{"formula": "triclinic AuBr6Zr", "sg": "P-1", "xc": "HSE06+D3(BJ)", "calculated band gap [eV]": 0.00}
{"formula": "MoRh6Sn", "sg": "P4/mmm", "xc": "PET-OMAD-S (machine-learned potential)", "volume [Å3/atom]": 14.3}
{"formula": "tetragonal AsFNa2Sr", "sg": "P4/mmm", "xc": "LDA", "Debye temperature from elastic constants [K]": 362.5}
{"formula": "Cs2Pb2STe2", "sg": "C2/m", "xc": "vdW-DF3-opt2", "formation energy per atom [eV per atom]": -0.75}